O2* → 2O* step on Ir(111) precovered with hexafluoroacetylacetonate (hfac) at 1.9 per nm², 1.61 nm² cell, hfac: hexafluoroacetylacetonate | harmonic transition-state theory on r2SCAN+rVV10//rev-vdW-DF2 (remark: the same calculation in rev-vdW-DF2 missed its lab check on clean surfaces' barriers; any barrier to entering the layer is left out) | log10 of the reactive sticking probability at 300 °C, assuming no blocking by the layer 0.0
AlN (10-10) face with all top aluminum sites singly occupied by NH2 and all top nitrogen sites singly occupied by hydrogen, Zr atom (in C9H17N2Zr; bonded to 2 N and 5 C, and to 2 N of the surface) of the adsorbed product of the step N-H* + ZrCp(NMe2)3 → N-Zr(C5H5)(NMe2)2* + HNMe2, surface coverage 1.08 nm⁻² | HSE06 ΔSCF on r2SCAN+rVV10 geometries (remark: not checked against measurements; the product may have lower forms; less sure for a transition metal in a compound) | Zr 3d5/2 CLS relative to gas-phase ZrCp(NMe2)3 reference (Zr bonded to 3 N and 5 C) -1.07 eV
amorphous 2:1:1 indium-gallium-zinc oxide, In atom (neighbours O at 2.13, 2.16, 2.17 and 2.28 Å; H at 1.75 Å; nearest metal Ga at 3.16 Å; 1.75 Å from the defect) at two interstitial H from a split H2 (charge 0; as one H on metal and a hydroxyl; the metals nearest to either H are In at 1.7 Å, Zn at 2.5 Å, Ga at 2.6 Å, In at 2.6 Å and Ga at 3.0 Å) | r2SCAN (remark: not checked against measurements; a learned potential made the glass; the structure isn't a minimum in HSE06; with the core hole its sign may differ) | initial-state chemical shift of the In 1s binding energy from its mean in the defect-free film -0.04 eV | In 1s binding energy shift in the initial-state approximation, relative to the same atom without the defect -0.60 eV
Q³ α-cristobalite SiO2(101) surface (4.9 SiOH nm⁻²), band of the bend of OH bonded to Si (mixed with the Si-O stretch of OH bonded to Si; motion of the slab's own bonds; one mode per cell) at the reacting site before the step O-H* + GaMe3 → O-GaMe2* + CH4, cell area 1.6 nm² | PBEsol (remark: not checked against measurements; rough, from few k-points) | in-plane infrared intensity Ix + Iy per cell 110 km/mol
amorphous ternary oxide containing gallium and zinc in a mole ratio of 5 to 1, Ga atom (bonded to 5 O; 3.57 Å from the defect) at an O vacancy (charge +2; the missing O was bonded to 3 Ga; nearest metals Ga at 1.8 Å, Ga at 1.9 Å, Ga at 2.6 Å, Ga at 3.2 Å and Ga at 3.3 Å) | r2SCAN (remark: such values missed their lab check; a learned potential made the glass; includes a lasting rearrangement of the glass) | quadrupole interaction constant C_Q of the ⁷¹Ga nucleus 14.8 MHz | quadrupolar asymmetry 0.67
amorphous ternary oxide containing gallium and zinc in a mole ratio of 2 to 1, O atom (bonded to 1 Ga and 2 Zn; to 2 Ga and 2 Zn without the defect; 3.68 Å from the defect) at interstitial H (charge +1; as a hydroxyl; nearest metals Zn at 2.3 Å, Ga at 2.4 Å, Ga at 2.9 Å, Zn at 3.0 Å and Ga at 3.1 Å) | HSE06 on r2SCAN geometries (remark: such values missed their lab check; a learned potential made the glass; includes a lasting rearrangement of the glass) | C_Q(¹⁷O) -3.81 MHz
bulk GaP (F-43m) in which Si substitutes for 6.25% of the Ga (N_Si = 1.5×10²¹ cm⁻³), neutral dopants in a periodic supercell, undoped r2SCAN lattice parameters, without SOC | TASK on r2SCAN geometries (remark: not checked against measurements) | energy of the L valley above the CBM (undoped) 0.239 eV | change in L-valley energy upon doping, measured from the conduction band edge -0.059 eV | energy separation of the Γ valley from the lowest conduction band minimum in the undoped crystal 0.808 eV | doping-induced change in the conduction valley offset EΓ − Ec 0.043 eV
Mo [Im-3m], ordered alloy with Cr on 1 of 16 Mo sites, neutral Mo15Cr cell of symmetry Pm-3m, in tension along [100], other stresses relaxed | r2SCAN (remark: not checked against measurements; run without spin, though a magnetic state lies lower at the highest stress; earlier instabilities weren't tested) | theoretical tensile strength, taken at the first true-stress peak 30.4 GPa | engineering strain corresponding to the ideal tensile strength 12.5 % | solute-induced relative change in the host's ideal strength in tension -3.5 %
InP [F-43m], recoiling P atom, bonded to 4 In, 144-atom cell at 0 K, kicked about 3° off [110], 33° from pointing at a bonded neighbour, on a line that passes 0.2 Å from the P atom 4.2 Å ahead, one trajectory after a recoil of 17.2 eV | RPBE on r2SCAN geometries (remark: not checked against measurements) | excess energy of the relaxed damaged cell over the undamaged cell 4.70 eV
GaN (gallium nitride), As–P complex (As_N–P_N), charge +1, spin 1/2, about C1 symmetry, nucleus: As with 4 Ga at 2.29 to 2.35 Å, part of the defect and with the most spin | HSE06 (remark: the isotropic part lacks core polarization; in a test radical the isotropic part was over 25% off the all-electron value) | smallest-magnitude principal value of the ⁷⁵As hyperfine tensor -13.7 MHz | ⁷⁵As principal hyperfine coupling constant of intermediate magnitude -17.1 MHz | largest-magnitude principal value of the ⁷⁵As hyperfine tensor 373 MHz
gas-phase reaction WCl5 + Si(OH)(NH2)3 → W(OSi(NH2)3)Cl4 + HCl, second reactant: a molecular model of a silanol on nitride; surface modeled: silicon nitride | ωB97M-V//ωB97X-D3(BJ) (remark: not checked against measurements; the new group bends back onto the metal, which a surface may not allow; strong spin-orbit coupling is left out) | ΔHr(T = 298 K) -114.4 kJ mol⁻¹ | ΔGr at 1 bar and 100 °C -96.1 kJ mol⁻¹ | ΔGr at 1 bar and 200 °C -90.9 kJ mol⁻¹ | ΔGr at 1 bar and 300 °C -85.6 kJ mol⁻¹ | ΔGr at 1 bar and 400 °C -80.3 kJ mol⁻¹
hydroxylated (0001) surface of wurtzite ZnO with 5.6 bridging OH groups per nm², surface Zn atom (bonded to 4 O; 1.2 Å below the adsorbate-free surface's top heavy atom; one of 5 alike) beside reacted SiHMe3 (split into C3H9Si (on O) and H (on Zn)), surface coverage 0.92 nm⁻² | r2SCAN+rVV10 (remark: the slab has an unscreened polarization field; other products may be lower) | shortest Zn–O bond 1.97 Å | Zn-O bond length (max) 2.08 Å
amorphous ternary oxide containing indium and zinc in a mole ratio of 1 to 2, In atom (bonded to 4 O; to 5 O without the defect; 2.76 Å from the defect) at an O vacancy (charge +2; the missing O was bonded to 1 In and 3 Zn; nearest metals Zn at 2.0 Å, Zn at 2.1 Å, Zn at 2.5 Å, In at 2.8 Å and In at 2.9 Å) | HSE06 on r2SCAN geometries (remark: such values missed their lab check, which had only other elements; a learned potential made the glass; includes a lasting rearrangement of the glass) | ¹¹⁵In nuclear quadrupole coupling constant (C_Q) 222 MHz
perovskite BaZrO3 with 1 Ca substituting for Zr and 1 O vacancy per 8 formula units, most stable of the arrangements considered, mechanically free, symmetry Pm, pseudocubic a, b, c from shortest to longest | LDA (remark: the same calculation in PBEsol on the r2SCAN+rVV10 structure missed its lab check) | a-axis high-frequency permittivity ε∞ 4.75 | bb component of the electronic dielectric tensor 4.72 | optical-frequency dielectric constant for E ∥ c 4.81
amorphous ternary oxide containing indium and zinc in a mole ratio of 1 to 3, O atom (bonded to 1 In and 3 Zn; 3.49 Å from the defect) at interstitial H (charge -1; as H on metal; nearest metals Zn at 1.6 Å, Zn at 1.7 Å, In at 3.0 Å, Zn at 3.0 Å and In at 3.1 Å) | r2SCAN (remark: such values missed their lab check; a learned potential made the glass; the structure isn't a minimum in HSE06; usually not the lowest form at this charge) | C_Q(¹⁷O) 3.05 MHz | quadrupolar asymmetry 0.59
Hf0.5Zr0.5O2 + 12.5 at.% Sc (cation basis), orthorhombic Pbca, antipolar, with 3.12% of O sites empty to balance the dopant charge, epitaxially strained to the (111) plane of the polar phase at 0% biaxial strain, in its own lowest-energy orientation, single Hf14Zr14Sc4O62 SQS | r2SCAN+rVV10 (remark: not checked against measurements) | shortest cell edge in the pseudocubic setting 5.019 Å | intermediate pseudocubic lattice constant 5.090 Å | maximum pseudocubic lattice parameter 5.215 Å
Ag (silver) [Fm-3m, no. 225], self-supporting film (orientation (111), thickness 1.19 nm), slab of 5 atomic layers, ordered Cl adlayer (6.9 atoms/nm²) on the top surface | r2SCAN (remark: this method missed its lab check on elements' work functions) | average work function of the top and bottom surfaces 5.24 eV
rhombohedral perovskite lanthanum aluminate, La vacancy (V_La), μ_tot(q = +2) = 5 μB, μ_tot(q = +1) = 4 μB | HISS (remark: such values missed their lab check) | vertical emission energy for radiative electron capture at charge state +2 4.13 eV | vertical optical ionization energy, hole to the valence band, initial charge state +2 2.03 eV
beta-silicon nitride, C on the Si site (C_Si), μ_tot(q = 0) = 0 μB, μ_tot(q = -1) = 1 μB | HISS (remark: one charge is never the lowest (negative U); the carrier changes its orbital on the way; such barriers missed their lab check, and real ones can be far lower) | activation barrier for capture of an electron at charge 0, Marcus model 0.00 eV | hole capture barrier from Marcus theory (initial charge state -1) 1.01 eV
F-modified m-HfO2(001) with 7.6 nm⁻² bridge-bonded F, after 2:1 F-for-O substitution of 1.9 O nm⁻², reaction O(surface) + 2 HF(g) → 2 F(surface) + H2O(g), 1.05 nm² surface cell | r2SCAN+rVV10 (remark: not checked against measurements; a rebuilt layer, which a real surface needn't reach; the starting surface has a lower form) | coverage-averaged reaction energy, 0 → this coverage -1.97 eV | interval-averaged reaction energy (coverage from 0.9/nm² to the current coverage) -1.91 eV
reaction Ru(cymene)(chd)(g) + 5 CH3CH(CH3)OH(g) → Ru(s) + 5 CH3C(CH3)O(g) + 8 C2H4(g), chd: 1,3-cyclohexadiene, cymene: p-cymene | RPBE//rev-vdW-DF2 (remark: this method missed its lab check, putting depositions too far uphill) | ΔEel for the reaction 4.01 eV | Gibbs free energy of reaction at 200 °C and 1 bar partial pressure of each gas -2.96 eV | Gibbs free energy of reaction at 300 °C and 1 bar partial pressure of each gas -4.24 eV | Gibbs free energy of reaction at 400 °C and 1 bar partial pressure of each gas -5.50 eV
bare amorphous Al2O3, ligand transfer O* + NbCl5 → O-NbCl4* + Cl*, which hands Cl to a top Al atom (originally bonded to 3 O), 1.11 nm² cell | transition-state theory on RPBE//r2SCAN+rVV10 (remark: not checked against measurements; a higher saddle may lie on the way; a ligand has nearly transferred in the adsorbed state; one patch of a glass that a learned potential made) | log10 of the surface reaction rate constant in s⁻¹ at 150 °C, from the adsorbed state 0.7 | log10 of the surface reaction rate constant in s⁻¹ at 250 °C, from the adsorbed state 2.9 | log10 of the surface reaction rate constant in s⁻¹ at 350 °C, from the adsorbed state 4.4
4-atom Ir cluster on TiN(111) terminated by a complete NH layer at the positions of the next N layer | r2SCAN+rVV10 (remark: an idealized termination; this method missed its lab check; reactions weren't searched for, so a lower one may exist) | energy of the surface-bond-breaking configuration relative to the lowest-energy intact configuration -3.39 eV
a Si dangling bond (backed by three C) with added S near the interface of SiO2 on the polar faces of 4H-SiC, 0.8 Å into the 4H-SiC from interface 1, the Si face, (0001), of 4H-SiC against SiO2 | HISS (remark: one site in one model; the site was built around H, so may be tight; a lower structure may be missing; the passivant also bonds to other atoms; its depth differs with its charge; not checked against measurements) | binding energy with respect to atomic S (positive = exothermic binding), q = +1 → +1 1.59 eV | binding energy relative to an isolated S atom (positive if bound) with the Fermi level at the 4H-SiC valence band maximum 1.59 eV